hexagonal AgCo (P-6m2, No. 187) / PET-OMat-S (machine-learned potential) / elastic constant C$_{44}$: 32.19 GPa / Poisson's ratio ν$_H$ in the Hill approximation: 0.345 / longitudinal sound velocity v$_l$ (polycrystalline): 4.378 km/s / polycrystalline transverse sound velocity: 2.131 km/s / θ$_D$ from the mean sound velocity: 291.9 K